Computed values

Q: What does r²SCAN give for Zr4N [Pm-3m]?
A: The energy of formation is -0.80 eV/atom.

Q: What does rev-vdW-DF2 give for BaCaIr2N2 [P-4m2] (remark: doubtful: it includes the strain energy of another functional's geometry)?
A: The energy of formation is -0.68 eV/atom.